Computed values

compound; space group; method; remark; result
Fe2C; Pnnm; HSE06; -; calculated VBM–CBM gap 0.00 eV
Ba3V2O8; R-3m; r2SCAN; -; energy spacing of the two uppermost valence bands 0.00 eV
Y6MgS8; Fm-3m; r2SCAN; -; "number of electrons in occupied 4d states per Y atom 2.1; number of electrons in occupied 3p states per S atom 4.8; E_F-referenced center of mass of the occupied S 3p partial DOS -4.95 eV"
CuO5S2; C2/c, No. 15; r2SCAN+rVV10; -; V/N 13.4 A^3/atom
AmVS3; Pnma; r2SCAN; -; density of states at the Fermi level with spin-orbit coupling 0.88 per eV per atom
AlAs3In2; I-4m2, No. 119; r2SCAN + SOC; -; bandgap (r2SCAN, SOC included) 0.75 eV
LaCuIn4; Cmcm; r2SCAN; metallic, and in good metals electrons carry most of the heat; "Pugh's ductility index (B/G) 2.32; speed of sound (longitudinal) 3.62 km s⁻¹; shear sound velocity 1.89 km s⁻¹; v_m 2.12 km s⁻¹; Debye temp. 219 K; minimum phonon thermal conductivity 0.50 W/(m·K)"
Cu2AlS3; Cc; r2SCAN; -; elastic stiffness C46 -10.8 GPa